Calculated properties

- Sr2HfZrO6 (space group #87): MACE-MPA-0+D3(BJ) (machine-learned potential) (remark: doubtful: the cell and its end members may not have kept one structure) mixing energy relative to SrZrO3 and SrHfO3 in the I4/mcm structure 0.949 meV per atom